Calculated properties

Pt replacing Ga in wurtzite GaN (space group P6₃mc) (charge +2, spin 1/2, about Cs symmetry, nucleus: N with 1 Pt at 1.96 Å and 3 Ga at 2.01 to 2.03 Å, 1.96 Å from the atom with the most spin) was studied in PBEsol on HSE06 geometries, where its ¹⁴N Fermi contact hyperfine constant equals 1.63 MHz, its dipolar hyperfine coupling T of ¹⁴N (A∥ = A_iso + 2T) equals 3.58 MHz, its ¹⁴N nuclear quadrupole coupling constant equals 3.53 MHz and its site spin magnetisation (Voronoi-cell integration) equals 0.071 electrons.
Vacancy-mediated migration of Zr in Mo₃Si (space group Pm3̄n) (Mo sublattice, paired with V_Mo, rich limits at the elemental references or the onset of spontaneous vacancy formation, other compounds not considered) was studied in PBEsol on r²SCAN geometries (remark: the same calculation in r2SCAN missed its lab check; diffusion in real samples may be far faster), where its diffusion activation energy at the equilibrium vacancy concentration under Mo-rich conditions equals 5.36 eV and its diffusion activation energy at the equilibrium vacancy concentration under Si-rich conditions equals 4.87 eV.
The etch step (*O)3Si(NH2) + HF(g) + HF(g) → (*O)2SiF(NH2) + *OH + HF(g) (HF breaking the Si-O back bond, with a second HF as the proton's relay) on α-cristobalite SiO₂(101) with 4.9 NH₂ per nm² (supercell cross-section 1.63 nm²) was studied in transition-state theory on rev-vdW-DF2//r²SCAN+rVV10 (remark: r2SCAN+rVV10 missed its lab check on barriers; a higher saddle may lie on the way; the products lie above the transition state; the surface is metastable, as it has a lower form; this method's largest rise lies between other states), where its log10 of the rate constant in s⁻¹ for passage from the adsorbed state through the TS at 25 °C equals -11.7, its log10 of the rate constant in s⁻¹ for passage from the adsorbed state through the TS at 250 °C equals -1.5 and its log10 of the rate constant in s⁻¹ for passage from the adsorbed state through the TS at 600 °C equals 4.0.
F on As's site in zinc-blende GaAs (space group F-43m) (neutral, F relaxed off the site, like an interstitial beside a vacancy) was studied in r²SCAN + T-matrix (remark: not checked against measurements), where its lowest phonon scattering resonance frequency (sharp or broad) from phase-shift analysis equals 1.8 THz.
one F atom on free-standing graphene with a four-atom hole (one C and its three neighbours) whose 6 rim atoms each carry one H was studied in RPBE-D3(0) on r²SCAN+rVV10 geometries (remark: r2SCAN+rVV10 missed the one such barrier measured; partly strain, at r2SCAN+rVV10's lattice constant), where its saddle-point energy for passage through the sheet relative to the isolated atom equals -2.26 eV, its energy at the penetration saddle point, ½ F₂ reference equals -1.29 eV and its penetration TS energy referenced to an adatom on the defect-free sheet equals -0.73 eV.
Within HSE06 on r²SCAN geometries, an O atom (bonded to 1 In, 2 Ga and 1 Zn; 2.69 Å from the defect) at interstitial H (charge -1; as a hydroxyl; nearest metals Ga at 2.3 Å, Ga at 2.4 Å, In at 2.5 Å, Ga at 2.6 Å and In at 2.9 Å) in amorphous 1:2:1 indium-gallium-zinc oxide (remark: such values missed their lab check; a learned potential made the glass; metals trap two of the electrons, and in HSE06 such forms are almost never as stable as charge +1; includes a lasting rearrangement of the glass) is found to have an electric quadrupole coupling constant C_Q of the O-17 nucleus of 3.37 MHz.
a C vacancy near the interface of nitridated SiO₂ with the polar faces of 4H-SiC (5.8 Å into the 4H-SiC from interface 2, the C face, (000-1), of 4H-SiC against nitrided SiO2, at a site bonded to 4 Si) was studied in TASK (remark: one site in one model; the same calculation in HSE06 missed its lab check), where its Hubbard U of the defect level, U_eff, with q = +1 as the middle charge state equals 0.10 eV, its Hubbard U of the defect level, U_eff, with q = 0 as the middle charge state equals 1.13 eV and its Hubbard U of the defect level, U_eff, with q = -1 as the middle charge state equals -0.16 eV.
Within RPBE ΔSCF on r²SCAN+rVV10 geometries, a surface Cu atom (bonded to 8 Cu, and to P of the adsorbate; 0.1 Å above the adsorbate-free surface's top heavy atom) beside intact adsorbed PH3 on bare Cu(100) (coverage 0.99 per nm²) (remark: its lab check passed, but had no case like this) is found to have a Cu 2p3/2 BE (vs. EF, one-point calibration to experiment) of 933.04 eV and a binding energy offset of the copper 2p3/2 photoemission peak from the substrate's own peak of 0.23 eV.
An O atom (bonded to 4 In; 2.61 Å from the defect) at an O vacancy with one H 4.3 Å away (charge -1; as H on metal; the missing O was bonded to 2 In and 1 Ga; the metals nearest to the vacant site are In at 1.8 Å, In at 2.0 Å, In at 2.2 Å, In at 2.3 Å and In at 3.8 Å) in amorphous In-Ga oxide (In:Ga = 2:1) was studied in HSE06 on r²SCAN geometries (remark: such values missed their lab check; a learned potential made the glass; it may ionize in a larger cell; metals trap two of the electrons, and in HSE06 such forms are almost never as stable as charge +1), where its electric quadrupole coupling constant C_Q of the O-17 nucleus equals 3.38 MHz.
Within r²SCAN+rVV10, the reaction Si-C + HCl → Si-Cl + H-C of one molecule with one Si-C bond in a-SiC:H (42 at.% H, Si₄₀C₄₄H₆₀) (reacting bond 1.88 Å long, chosen for a low transition-state energy, attacked atom Si bonded to 3 C and 1 Si, leaving atom C bonded to 2 H and 2 Si, angles 111°, 111° and 112° to the bond) (remark: barely checked against measurements; the glass is a bond-switching model; probably about 0.2 eV too low, to judge by coupled cluster on molecules) is found to have a transition-state energy relative to the gas-phase molecule and pristine glass of 0.68 eV and an activation energy relative to the molecule's lowest-energy state next to the bond of 1.02 eV.
The (110) surface of TiSi (space group Pnma) (FeB-type structure, axes b < c < a, 15.9 Å slab, relaxed in the 1×1 cell, cut between atomic planes 0.47 Å apart, with Ti outermost on both sides, for the Ti atom 1.36 Å below the outermost atom) was studied in r2SCAN, where its vertical shift from the bulk lattice site (positive towards the vacuum) equals -0.05 angstrom, its lateral displacement relative to the bulk-terminated position equals 0.06 angstrom, its Bader charge equals 1.24 e and its minimum Ti-Si distance equals 2.542 angstrom.
Si-O bond breaking in silicon oxynitride (modeled by the cluster Si(NH₂)₂(OH)-OSiH₃) by H2O with assistance from NH₃ in aqueous solution (3 added explicit waters, c(etchant) = 1 mol/L, along the associative path) was studied in LC-ωPBE-D3(BJ)/SMD//B3LYP-D4 (remark: this method missed its lab check; the change with temperature is unreliable; probably overstates the barrier, as another protonated group would leave first), where its log10 of the pseudo-first-order Eyring rate constant per bond in s⁻¹ at 80 °C and 1 mol/L etchant equals 1.1.
the reaction SiHCl3* → SiCl3* + H* on Si-terminated PtSi(011) (axes b < a < c) precovered with 3.8 PF3 per nm² (1.58 nm² cell) was studied in harmonic transition-state theory on RPBE//rev-vdW-DF2 (remark: the layer has a lower arrangement that the search missed; may be too fast, as any rise to the separated fragments isn't counted), where its log10 of the reactive uptake coefficient at 300 °C, excluding site blocking by the layer equals -15.3.
A Cl atom (bonded to Al of the surface; accepting 2 H bonds from O) of reacted SiH2Cl2 (split into ClH2Si (on O) and Cl (on Al)) on hydroxylated α-Al2O3(1-102), with 4.1 terminal OH and 4.1 bridging OH per nm² (coverage 0.82 per nm²) was studied in HSE06 ΔSCF on r²SCAN+rVV10 geometries (remark: its lab check passed, but had no case like this; other products may be lower), where its Cl 2p3/2 core-level binding energy (CLBE, from the surface's pre-adsorption vacuum level, aligned to one measured peak) equals 203.86 eV.
a regular Si-Si bond with added H and OH near the interface of SiO2 on Si(001) (model 3) (1.6 angstroms inside the silicon from interface 1) was studied in HISS (remark: one site in one model; a lower structure may be missing; its depth differs with its charge; the same calculation in HSE06 missed its lab check), where its Et − Ev (+2/0), Si equals 0.19 eV.
Within one-shot HSE06 on r²SCAN+rVV10 orbitals and geometries, a free-standing (110) film of 6 cation layers cut from tetragonal (P42/nmc) HfO2 (indexed on a 3.6 × 3.6 × 5.2 Å cell, with 2 NH3 taken up on each face per 26 Å² cell) (remark: not checked against measurements; it may have no barrier to the lower form; the bare film was held to its symmetry; sensitive to the arrangement of H; only metastable) is found to have an IP − IP_bare (each from the bulk valence band edge and averaged over both faces) of -2.77 eV.
Ca-doped wurtzite ZnO with Ca on 41.7% of cation sites (zero stress, single Zn₂₈Ca₂₀O₄₈ SQS, homogeneous polarization switching via the nonpolar h-BN-like phase) was studied in LDA (remark: not checked against measurements), where its ferroelectric switching barrier equals 27.9 meV per formula unit, its ΔE(reversed − initial), same dopant site occupancy equals -7.6 meV per formula unit and its spontaneous polarization Ps (half the switched charge along c) equals 57.4 μC cm⁻².
The reaction CH3* + H* → CH4(g) (recombinative desorption) at the two atoms of one dimer (C-CH3 and C-H) on diamond(001)-2×1 with the rest of the surface covered by H (periodic surface cell, 1.01 nm²) was studied in ωB97M-V//r²SCAN+rVV10 (remark: r2SCAN+rVV10 missed its lab check on barriers; a higher saddle may lie on the way; the saddle covers only part of the step), where its activation barrier equals 4.53 eV and its activation energy of the reverse reaction starting from the adsorbed products equals 1.52 eV.
An N atom (bonded to 2 C and Hf, and to Si of the surface; one of 2 alike) of intact adsorbed Hf(NMe2)4 on clean (010) face of orthorhombic NiSi (Pnma, shortest axis b) (adsorbed at an areal density of 0.44/nm²) was studied in r²SCAN+rVV10 (remark: the thin slab distorts; the surface is metastable, as it has a lower form; partly dissociated, with a bond stretched by over 18%), where its minimum bond distance r_min(N–C) equals 1.47 angstrom, its largest bonded N–C distance equals 1.48 angstrom, its interatomic distance between bonded N and Hf atoms equals 2.41 angstrom, its N–Si bond length to the surface equals 1.84 angstrom and its height above the topmost non-hydrogen atom of the adsorbate-free surface equals 1.9 angstrom.
Within r²SCAN + Landauer transport, W substituting for Al at the Σ5 (210)[001] symmetric tilt grain boundary in CsCl-type NiAl (2.73 solute atoms per nm²) (remark: this method missed its lab check on pure metals' clean boundaries; may not be converged) is found to have an excess specific resistance relative to the clean boundary of 0.448 fΩ m², an ASR (area-specific resistance) of 1.27 fΩ m², a R̄ of 56.3 % and a Landauer conductance per unit area of 0.4447 ×10¹⁵ S/m².
The complex formed by Sr replacing Zr and Ge replacing Zr in monoclinic ZrO₂ (charge -2, atom: Ge with 6 O at 1.81 to 2.07 Å, part of the defect) was studied in r²SCAN ΔSCF (remark: such values missed their lab check), where its ΔEB(Ge 2p) relative to Ge_Zr (q = 0) equals -0.44 eV, its initial-state contribution to the Ge 2p core-level shift relative to substitutional Ge on the Zr site in charge state 0 equals -0.46 eV and its final-state relaxation contribution to the Ge 2p BE shift (reference: Ge on the Zr sublattice at charge 0) equals 0.02 eV.
Within G₀W₀@r²SCAN + r²SCAN relaxation energies, Pd replacing Si in Si₂CN₄ (space group Aea2) (remark: less sure for a partly filled d or f shell; the host's gap may be too narrow; not converged with the cell's size; not checked against measurements) is found to have a trap level Et − Ev (0/-1) of 2.17 eV.
antipolar o-HfO₂ (Pbca) containing 12.5% La and 6.25% Si on a cation basis plus compensating V_O on 3.12% of the O sublattice (zero stress, one Hf₂₆La₄Si₂O₆₂ special quasirandom structure (SQS)) was studied in r2SCAN (remark: not checked against measurements), where its energy difference from the polar Pca2_1 phase, E − E(Pca2_1) equals -3.1 meV per formula unit.
the reaction HCl* → Cl* + H* on Mo(321) precovered with 7.2 Cl per nm² (1.11 nm² cell) was studied in rev-vdW-DF2 (remark: the saddle has no imaginary mode on a rigid slab; the saddle is mainly another motion than the bond's breaking), where its dTS(Cl-H), breaking bond equals 1.34 angstrom, its q_Bader(ads) at the TS equals -0.11 e and its ZPVE correction to the forward barrier height equals -0.03 eV.